Computed values

compound; space group; system; theory; remark; result
HfSe; P4/nmm; -; rVV10; -; "DOS near E_F (about ±0.4 eV) 0.542 states/eV per atom; maximum phonon frequency at Γ (simulation cell) 208.0 1/cm"
Ni₃InSn₂; Cmmm; -; HSE; -; DOS near E_F (about ±0.4 eV) 0.255 states/eV per atom
NiPt3Al8; Pm-3m; -; GGA-PBEsol; -; DOS near E_F (about ±0.4 eV) 0.408 states/eV per atom
TiNb₃Si₈; Cm; -; r2SCAN-L; -; DOS near E_F (about ±0.4 eV) 0.423 states/eV per atom
WTi₅C₃N₃; P4mm; -; DFT-LDA; -; DOS near E_F (about ±0.4 eV) 0.310 states/eV per atom
CaNi₄O₈; R3̄m; -1% uniaxial strain along [0001]; PBEsol+SOC; -; "DOS near E_F (about ±0.4 eV) 0.575 states/eV per atom; largest local spin magnetic moment μ_spin 1.300 Bohr magnetons; maximum absolute local orbital moment 0.099 Bohr magnetons"
Ta₂MoAlN₂; P4/nmm; -; HSE; -; DOS near E_F (about ±0.4 eV) 0.236 states/eV per atom
Sn₃VS₇Te; P3m1; -; BEEF-vdW; doubtful: it relaxed to a cell whose proportions differ from the given one's by over 8%; "DOS near E_F (about ±0.4 eV) 0.260 states/eV per atom; spin polarization near the Fermi level 62.96 %; largest local spin magnetic moment μ_spin 1.424 Bohr magnetons"
Mg₂TaO₃; C2/m; -; WC; -; DOS near E_F (about ±0.4 eV) 0.313 states/eV per atom
SrTaO₃; Imma; -; r²SCAN; -; DOS near E_F (about ±0.4 eV) 0.234 states/eV per atom
rocksalt titanium mononitride; Fm3̄m; -; GGA-PBEsol; -; "DOS near E_F (about ±0.4 eV) 0.405 states/eV per atom; maximum phonon frequency at Γ (simulation cell) 561.9 1/cm"
ZrTa2SiC2; P63mc; on the lattice of ZrTa2AlC2; DFT-LDA; -; DOS near E_F (about ±0.4 eV) 0.383 states/eV per atom